Compound	Symmetry	System	measured	Functional	Remark	Result
BiMg<sub>2</sub>N	Imma	-	-	HSE06 with spin-orbit coupling	-	calculated electronic band gap 0.00 eV
Hg2CdS3	Cmc21	-	-	r²SCAN+rVV10	-	rigidity modulus 14 GPa; Young's modulus E 39 GPa
ZrPdSn	F-43m	-	-	r²SCAN+rVV10	-	relative total energy ΔE of the PbFCl-type polymorph 154 meV per atom
φ-Al<sub>10</sub>Mn<sub>3</sub>	-	-	-	PBEsol+DMFT at 600 K with a fixed double counting, paramagnetic	-	E<sub>g</sub> (DMFT, paramagnetic) 0.0 eV; mass enhancement m*/m from DFT+DMFT 2.25; DMFT electronic specific heat coefficient per formula unit 73.1 mJ/(mol K²); equal-time local moment from DMFT 2.187 μB; long-time local moment from DMFT 1.09 μB
SrGeSe2	Pmc21	-	-	r²SCAN+rVV10	-	volume per atom 25.8 Å3/atom
CaCo<sub>2</sub>Ga<sub>3</sub>	Cmcm	-	-	r2SCAN	-	density 6.20 g/cm^3; E<sub>compound</sub> − E<sub>competing</sub> phases 25 meV per atom; energy of cohesion 3.68 eV/atom; density of states at the Fermi level 0.52 per eV per atom
Al2BiP	I-42d	-	-	r²SCAN+rVV10	-	incompressibility 66 GPa
GeKNO	Pca2<sub>1</sub>	-	-	HSE06	-	calculated minimum direct band gap 4.47 eV; calculated energy gap including spin-orbit interaction 4.47 eV
BCCeNi	P4/nmm	-	-	r2SCAN	-	incompressibility 136 GPa
GeS<sub>2</sub>Sc<sub>3</sub>	Immm	-	-	r2SCAN	-	density 3.98 g/cm^3; E<sub>compound</sub> − E<sub>competing</sub> phases -12 meV per atom; density of states at the Fermi level 0.29 per eV per atom
InO<sub>6</sub>OsSr<sub>2</sub>	P2<sub>1</sub>/c	-	-	r2SCAN	-	net spin moment 0.00 Bohr magnetons per atom
O<sub>3</sub>Sc<sub>2</sub>	R-3c	-	O3Sc2 (Ia-3): cohesive energy 7.07 eV per atom (heats of formation); O3Sc2 (cubic, Ia-3): density 3.864 g/cm³ (298 K)	r2SCAN	-	density 3.93 g/cm^3; E<sub>compound</sub> − E<sub>competing</sub> phases 38 meV per atom; energy of cohesion 7.12 eV/atom
Ag<sub>5</sub>Au<sub>4</sub>Li	P-1	-	-	r2SCAN	-	density 13.01 g/cm^3; E<sub>compound</sub> − E<sub>competing</sub> phases 20 meV per atom; energy of cohesion 3.12 eV/atom; density of states at the Fermi level 0.27 per eV per atom
C<sub>5</sub>Ti<sub>6</sub>	C2/m	-	-	r²SCAN+DMFT at 600 K with a fixed double counting, paramagnetic	-	E<sub>g</sub> (DMFT, paramagnetic) 0.0 eV; mass enhancement m*/m from DFT+DMFT 1.10; DMFT electronic specific heat coefficient per formula unit 7.0 mJ/(mol K²); equal-time local moment from DMFT 1.496 μB; long-time local moment from DMFT 0.05 μB
BMn<sub>6</sub>Si<sub>2</sub>	P-62m	-	-	r²SCAN+DMFT at 600 K with a fixed double counting, paramagnetic	-	E<sub>g</sub> (DMFT, paramagnetic) 0.0 eV; maximum root-mean-square z component of the instantaneous local moment in DMFT 2.76 μB; long-time local moment from DMFT 2.23 μB
Cu<sub>2</sub>Te<sub>3</sub>Ti	C2/m	-	-	PBEsol+DMFT at 600 K with a fixed double counting, paramagnetic	-	E<sub>g</sub> (DMFT, paramagnetic) 0.0 eV; mass enhancement m*/m from DFT+DMFT 1.15; DMFT electronic specific heat coefficient per formula unit 1.7 mJ/(mol K²); maximum root-mean-square z component of the instantaneous local moment in DMFT 1.60 μB; largest long-lived local moment along one axis in paramagnetic DMFT 0.08 μB
Na<sub>2</sub>Ni<sub>7</sub>O<sub>14</sub>	P-1	transition: Néel	-	r²SCAN+U fit to orders	-	Curie-Weiss temperature from energy mapping -16 K
O<sub>6</sub>VY<sub>3</sub>	Ia-3	double counting: following, bands: r2scan, kelvin: 600	-	r²SCAN+DMFT at 600 K	-	DMFT fractional weight of one magnetic ion species in the states at the poorer gap edge 85 %
MnFe3O5	Cmcm	-	-	r²SCANh	-	E<sub>g</sub> (r2SCANh) 1.17 eV; offset of the lowest direct bandgap above the fundamental bandgap with the r2SCANh hybrid functional 0.00 eV
AgBi<sub>2</sub>Ni	P-3m1	-	-	r²SCAN+rVV10	-	volume per atom 22.1 Å3/atom
MnS<sub>5</sub>Zn<sub>4</sub>	P3m1	-	-	r2SCAN	-	incompressibility 74 GPa
Ag3(SeO4)F	P-43m	-	-	r2SCAN	-	incompressibility 71 GPa
CuOSc<sub>3</sub>	Cmcm	-	-	r2SCAN	-	volume per atom 16.1 Å3/atom
K<sub>2</sub>Mg<sub>3</sub>S<sub>4</sub>	P2/c	-	-	HSE06	-	calculated minimum direct band gap 4.34 eV
Hg<sub>2</sub>Se<sub>4</sub>Sn	I-4	-	-	r2SCAN	-	formation energy -0.33 eV/atom
CdSbAs	C2	(001) surface	-	r²SCAN+rVV10	may be polar	γ<sub>surf</sub> 0.78 J m⁻²
ordered Sr<sub>0.5</sub>Ca<sub>0.5</sub>ClF	P4/nmm	-	-	r2SCAN	-	rigidity modulus 28 GPa; Young's modulus E 73 GPa
Ag<sub>2</sub>CdGeO<sub>4</sub>	I-4	-	-	r2SCAN	-	density 6.93 g/cm^3; E<sub>compound</sub> − E<sub>competing</sub> phases 72 meV per atom; energy of cohesion 3.77 eV/atom; density of states at the Fermi level 0.02 per eV per atom
CoHf<sub>5</sub>	Cmcm	(1 3 0) surface plane, nonmagnetic calculation	-	r2SCAN	-	vacuum work function 3.81 eV
Cd<sub>2</sub>CuInSe<sub>4</sub>	Cm	-	-	r2SCAN	-	formation energy -0.63 eV/atom
Ca<sub>2</sub>Cs<sub>2</sub>O<sub>6</sub>Te	R-3	(0001) surface plane	-	r2SCAN	-	γ<sub>surf</sub> 0.20 J m⁻²
Cl<sub>2</sub>S<sub>5</sub>Sb<sub>4</sub>	Pnma	-	-	HSE06	-	calculated electronic band gap 2.39 eV